DFT results

Formula; Case; Functional; Remark; Result
β-Si3N4(0001) with 6.0 NH2 and 6.0 NH per nm²; band of the symmetric C-H stretch of CH3 bonded to Si (2 modes per cell) at the reacting site after the step N-H* + SiMe2(NMe2)2 → N-SiMe2(NMe2)* + HNMe2, 1.5 nm² cell; rev-vdW-DF2; the product may have lower forms; mean length of the stretching bonds 1.104 Å
α-cristobalite SiO2(101) surface with 4.9 single silanol groups per nm²; "band of the O-H stretch of weakly hydrogen-bonded OH bonded to Si (the higher in wavenumber of 2 such; one mode per cell) at the reacting site after the step Hf-O-H* + ZrCl4 → Hf-O-ZrCl3* + HCl (earlier: HfCl4 binds at O-H and loses Cl as HCl, then H2O replaces the grafted group's Cl with OH, releasing HCl (three times)), 1.6 nm² cell"; r2SCAN+rVV10; the product may have lower forms; "mean length of the stretching bonds 0.968 Å; Cartesian force constant between the bond's two atoms (along the bond) 46.6 eV/Å²; hydrogen-bond length from H to Cl 2.42 Å"